DFT results

Au3Sn2Bi2 (C2/m), point defect As(Bi), 12.5% As by DFT (PBEsol) -> D(E) averaged from about 0.4 eV below to about 0.4 eV above EF 0.393 states/eV per atom
BaPdSb2 (P21/m), neutral Pd vacancy, 32-atom cell by DFT (r2SCAN) -> D(E) averaged from about 0.4 eV below to about 0.4 eV above EF 0.384 states/eV per atom
B2 IrAl, vanadium substituting for iridium, 1 in 16 by hybrid DFT (HSE06) -> D(E) averaged from about 0.4 eV below to about 0.4 eV above EF 0.099 states/eV per atom, spin polarisation near the Fermi level -2.90 %, total magnetization of the cell 2.871 μ_B, largest single-site spin moment (m_max) 2.419 μ_B
Ca3Ir2Ga (R-3c), point defect Li(Ga), 1 in 4 by hybrid DFT (HSE06) -> D(E) averaged from about 0.4 eV below to about 0.4 eV above EF 0.391 states/eV per atom
Mg2VO4 (Fd-3m), point defect Ir(Mg), 1 in 8 by DFT (r2SCAN) -> D(E) averaged from about 0.4 eV below to about 0.4 eV above EF 0.230 states/eV per atom, spin polarisation near the Fermi level 99.99 %, total magnetization of the cell 5 μ_B, largest single-site spin moment (m_max) 1.202 μ_B
ZrRh5Si (P4/mmm) by DFT (PBEsol) -> D(E) averaged from about 0.4 eV below to about 0.4 eV above EF 0.869 states/eV per atom
CrPt6Cu (Fm-3m) by AM05 -> D(E) averaged from about 0.4 eV below to about 0.4 eV above EF 1.146 states/eV per atom, spin polarisation near the Fermi level 19.38 %, largest single-site spin moment (m_max) 2.531 μ_B
Ti4NiAl7 (Immm), point defect B(i)×, 36-atom cell by vdW-DF3-opt2 -> D(E) averaged from about 0.4 eV below to about 0.4 eV above EF 0.536 states/eV per atom